Calculated properties

With PET-OMat-S (machine-learned potential), we obtain for the (110) face of tetragonal Sc5As4S [I4/m] (slab thickness = 12.0 Å) a surface energy per unit area of 1.06 J m⁻².
Calculations on the (100) face of orthorhombic Rh3Ga [Pmmn] (slab thickness = 6.6 Å) with r²SCAN+SOC (remark: doubtful: it includes the strain energy of another functional's geometry) yield a surface energy per unit area of 1.73 J m⁻².
Measurements on AgGaS2 (I-42d) find a band gap of 2.7 eV (300 K, thermal gap). With HSE06 hybrid DFT, we obtain for chalcopyrite AgGaS2 [I-42d] a calculated width of the largest electronic gap close to EF of 2.230 eV and a calculated gap between the highest occupied and lowest unoccupied levels of 2.230 eV.
Calculations on a neutral phosphorus vacancy defect (Vac_{P}) in tetragonal CaCo4P2 [P42/mnm] (28-atom simulation cell) with HSE06 hybrid DFT yield a near-EF spin polarization of 8.62 % and a maximum local spin moment of 2.049 μ_B.